- trigonal ordered Mg<sub>0.125</sub>Zn<sub>0.875</sub>O (space group #156): r²SCAN pressure shift rate of the highest-frequency vibrational mode 5.5 cm-1/GPa, mode Grüneisen parameter γ(ω<sub>max</sub>) 1.46, minimum mode Grüneisen parameter for frequencies at or above 50 cm-1 -1.9, bulk modulus (K) 147 GPa
- monoclinic YAl<sub>7</sub>N<sub>8</sub> (space group #8): r²SCAN pressure shift rate of the highest-frequency vibrational mode 4.5 cm-1/GPa, mode Grüneisen parameter γ(ω<sub>max</sub>) 1.10, minimum mode Grüneisen parameter for frequencies at or above 50 cm-1 -0.8, bulk modulus (K) 188 GPa
- tetragonal Y<sub>3</sub>PN<sub>5</sub> (space group #140): r²SCAN pressure shift rate of the highest-frequency vibrational mode 4.3 cm-1/GPa, mode Grüneisen parameter γ(ω<sub>max</sub>) 0.74, minimum mode Grüneisen parameter for frequencies at or above 50 cm-1 0.4, bulk modulus (K) 167 GPa
- CeScSi-type GdTiGe: r²SCAN pressure shift rate of the highest-frequency vibrational mode 3.9 cm-1/GPa, mode Grüneisen parameter γ(ω<sub>max</sub>) 1.36, minimum mode Grüneisen parameter for frequencies at or above 50 cm-1 0.88, bulk modulus (K) 88 GPa
- monoclinic La<sub>3</sub>Re<sub>2</sub>O<sub>10</sub> (space group #12): r²SCAN pressure shift rate of the highest-frequency vibrational mode 3.7 cm-1/GPa, mode Grüneisen parameter γ(ω<sub>max</sub>) 0.59, minimum mode Grüneisen parameter for frequencies at or above 50 cm-1 0.3, bulk modulus (K) 128 GPa
- Cu3Au-type Mn<sub>3</sub>Rh: r²SCAN pressure shift rate of the highest-frequency vibrational mode 3.4 cm-1/GPa, mode Grüneisen parameter γ(ω<sub>max</sub>) 1.63, minimum mode Grüneisen parameter for frequencies at or above 50 cm-1 1.54, bulk modulus (K) 125 GPa
- SrIrO4 (space group C2/c): r²SCAN pressure shift rate of the highest-frequency vibrational mode 1.9 cm-1/GPa, mode Grüneisen parameter γ(ω<sub>max</sub>) 0.17, minimum mode Grüneisen parameter for frequencies at or above 50 cm-1 -1.0, bulk modulus (K) 68 GPa
- cubic Hf<sub>4</sub>CN<sub>3</sub> (space group #221): r²SCAN pressure shift rate of the highest-frequency vibrational mode 3.1 cm-1/GPa, mode Grüneisen parameter γ(ω<sub>max</sub>) 1.45, minimum mode Grüneisen parameter for frequencies at or above 50 cm-1 1.2, bulk modulus (K) 273 GPa
- monoclinic Cr<sub>2</sub>TiS<sub>4</sub> (space group #12): r²SCAN pressure shift rate of the highest-frequency vibrational mode 3.0 cm-1/GPa, mode Grüneisen parameter γ(ω<sub>max</sub>) 0.66, minimum mode Grüneisen parameter for frequencies at or above 50 cm-1 0.04, bulk modulus (K) 78 GPa
- trigonal Pt<sub>2</sub>In<sub>3</sub> (space group #164): r²SCAN pressure shift rate of the highest-frequency vibrational mode 3.2 cm-1/GPa, mode Grüneisen parameter γ(ω<sub>max</sub>) 2.33, minimum mode Grüneisen parameter for frequencies at or above 50 cm-1 1.8, bulk modulus (K) 128 GPa
- orthorhombic Ba<sub>5</sub>P<sub>9</sub> (space group #43): r²SCAN+rVV10 pressure shift rate of the highest-frequency vibrational mode 8.3 cm-1/GPa, mode Grüneisen parameter γ(ω<sub>max</sub>) 0.75, minimum mode Grüneisen parameter for frequencies at or above 50 cm-1 0.29, bulk modulus (K) 43 GPa
- C15 LaNi<sub>2</sub>: r²SCAN pressure shift rate of the highest-frequency vibrational mode 6.3 cm-1/GPa, mode Grüneisen parameter γ(ω<sub>max</sub>) 3.21, minimum mode Grüneisen parameter for frequencies at or above 50 cm-1 0.7, bulk modulus (K) 109 GPa
- orthorhombic Sr<sub>2</sub>MoO<sub>4</sub> (space group #71): r²SCAN+U pressure shift rate of the highest-frequency vibrational mode 10.4 cm-1/GPa, mode Grüneisen parameter γ(ω<sub>max</sub>) 2.13, minimum mode Grüneisen parameter for frequencies at or above 50 cm-1 0.35, bulk modulus (K) 139 GPa
- trigonal lanthanum gallogermanate (space group #150): r²SCAN pressure shift rate of the highest-frequency vibrational mode 4.7 cm-1/GPa, mode Grüneisen parameter γ(ω<sub>max</sub>) 0.88, minimum mode Grüneisen parameter for frequencies at or above 50 cm-1 -1.0, bulk modulus (K) 146 GPa
- orthorhombic Ta<sub>5</sub>B<sub>6</sub> (space group #65): r²SCAN pressure shift rate of the highest-frequency vibrational mode 4.0 cm-1/GPa, mode Grüneisen parameter γ(ω<sub>max</sub>) 1.57, minimum mode Grüneisen parameter for frequencies at or above 50 cm-1 1.31, bulk modulus (K) 305 GPa
- triclinic CuV<sub>3</sub>O<sub>8</sub> (space group #2): r²SCAN pressure shift rate of the highest-frequency vibrational mode 2.3 cm-1/GPa, mode Grüneisen parameter γ(ω<sub>max</sub>) 0.09, minimum mode Grüneisen parameter for frequencies at or above 50 cm-1 -1.3, bulk modulus (K) 36 GPa